Computed values

formula & space group & case & functional & remark & result \\
\hline
V2NbTa2C5 & I4/mmm & - & r²SCAN & - & heat of formation -0.6 eV per atom \\
Ca3Mg7Ag4 & C2/m & Al substituting for Mg (site 2 of 4), 1 in 21 & SevenNet-l3i5 (machine-learned potential) & - & substitutional energy 0.0 eV \\
Ru4Ir4Co & - & (100) film, about 8 Å thick (on the ordered crystal's own axes), with Rh for the outermost Ir & GGA-PBEsol & - & total magnetic moment per atom 0.1 μB/atom \\
SrCoGe2 & R-3m & - & PBEsol+DMFT & - & largest long-lived d-shell local moment in the paramagnetic state 0.294 μ_B; maximum instantaneous local moment of a d shell 1.373 μ_B; mass enhancement factor 1.438 \\
VCo3Ni3 & P63/m & - & SevenNet-l3i5 (machine-learned potential) & - & elastic stiffness coefficient c$_{44}$ 46.57 GPa; Poisson's ratio ν$_{H}$ in the Hill approximation 0.359; speed of sound (longitudinal, polycrystalline) 5.601 km s⁻¹; polycrystalline transverse sound velocity 2.627 km s⁻¹; θ$_{D}$ from elastic constants 398.2 K \\
Co$_{2}$Ni$_{3}$ (110) & I4/mmm & 3.4 Å thick & GGA-PBEsol & - & E$_{surf}$ 2.7 J m-2 \\
Mg2Zn4S5Se & Cm & neutral S vacancy (site 1 of 5), 36-atom cell & HSE06 & - & theoretical largest gap near E$_{F}$ 2.888 eV; theoretical energy of the lowest unoccupied state relative to the highest occupied state 2.888 eV \\
Sc$_{2}$Zn (100) & Pnma & 12.3 Å thick & HSE06 & - & electron work function 3.0 eV \\
H$_{6}$LaO$_{12}$P$_{3}$ & P3 & substitutional Si impurity at the P site, site fraction 1/9 & SevenNet-l3i5+D3(BJ) (machine-learned potential) & - & substitutional energy 0.2 eV \\
In7AlP2As6 & Pmm2 & Sb substituting for P (next to 4 In), 1 in 4 & optB88-vdW & doubtful: it includes the strain energy of another functional's geometry & substitutional energy 0.5 eV \\
LaRhPdGa2 & I-4m2 & Au substituting for Pd, 1 in 5 & r2SCAN+SOC & doubtful: it includes the strain energy of another functional's geometry & substitutional energy 0.6 eV \\
Co$_{3}$NiPd & R3m & substitutional Fe impurity at the Co site (next to 9 Co and 3 Ni), dopant: Fe, 8.33% & GGA-PBEsol & - & lattice parameter a 2.545 Å; cell length c 30.65 Å; doped-site bond distance d$_{avg}$, averaged over the 12 nearest neighbours 2.503 Å; relative variation of the volume per atom 0.325 % \\
SSeW & Pnnm & 2D form, 2 layers thick & r2SCAN+D3(BJ) & - & average nearest-neighbor distance 2.444 Å; separation of the outermost nuclei along the surface normal 9.860 Å; mean layer spacing 6.428 Å \\
LiNaO$_{2}$Zn & P3m1 & - & GW (G₀W₀@HSE06) & - & theoretical largest gap near E$_{F}$ 4.308 eV; theoretical energy of the lowest unoccupied state relative to the highest occupied state 4.308 eV \\
ordered Mg$_{0.2}$Cd$_{0.8}$S$_{0.6}$Se$_{0.4}$ & P1 & neutral missing Se atom (next to 3 Cd and 1 Mg), 30-atom simulation cell & r2SCAN+D3(BJ) & - & theoretical largest gap near E$_{F}$ 2.054 eV; theoretical energy of the lowest unoccupied state relative to the highest occupied state 2.054 eV \\
LaYSc6 & P-6m2 & neutral La-on-Sc antisite (site 2 of 2), 24-atom cell, from the pure elements & r²SCAN & - & formation energy E$_{f}$ 0.0 eV \\